First-principles data

We ran AMSET without the carriers' screening of phonons (r2SCAN's bands fitted to HSE06's, with spin-orbit coupling) on BaIn2Te2S2 (space group Cccm) and found that its share of polar phonons in the pure crystal's scattering of electrons at 600 K is 98 %, its ratio of the best axis's peak power factor with electrons at 600 K by AMSET to the worst axis's at that doping is 24.7, its peak power factor with electrons at 600 K by AMSET along the best axis is 12.9 μW/(cm K²), its conductivity with 10¹⁹ electrons per cm³ at 600 K by AMSET is 12 S/cm and its mobility with 10¹⁹ electrons per cm³ at 600 K by AMSET is 8 cm²/(V s).
When Tm3Os (space group Pnma) is calculated with r²SCAN, the volume is 25.0 Å³/atom.
When TaRhGe (space group Pnma) is calculated with r²SCAN, the formation energy is -0.59 eV/atom.
When CdGa4Sb4Se (space group R3m) is calculated with HSE06, the lattice thermal conductivity along a at 300 K by the Boltzmann equation in HSE06 is 13.09 W/(m K), the lattice thermal conductivity along b at 300 K by the Boltzmann equation in HSE06 is 13.09 W/(m K), the lattice thermal conductivity along c at 300 K by the Boltzmann equation in HSE06 is 8.12 W/(m K), the free path beyond which half of the heat is carried at 300 K by the Boltzmann equation in HSE06 is 154.9 nm, the mean lattice thermal conductivity with one isotope of each element at 300 K by the Boltzmann equation in HSE06 is 11.65 W/(m K) and the share of the heat-carrying phonons' scattering that is by four-phonon collisions at 300 K by the Boltzmann equation in HSE06 is 17.0 %.
We ran r2SCAN+U on YAP (YAlO3) and found that its formation energy is -3.73 eV/atom. Measurements on YAlO3 (Pnma) find a formation enthalpy of -1813.4 kJ/mol (perovskite, 298 K).
When Li4Co3Sn3Nb2O16 (space group Cm) is calculated with r2SCAN+U, the volume is 11.2 Å³/atom.
We ran HSE06 on BiZrO4 (space group P-1) and found that its formation energy is -2.21 eV/atom.
We ran G0W0 with the Bethe-Salpeter equation (from r2SCAN) on Cs2S2O6 (space group P63mc) and found that its calculated optical gap by G0W0 and the Bethe-Salpeter equation is 7.11 eV, its energy of the lowest direct exciton by G0W0 and the Bethe-Salpeter equation is 7.11 eV and its calculated binding energy of the exciton that the optical gap counts is 1.58 eV.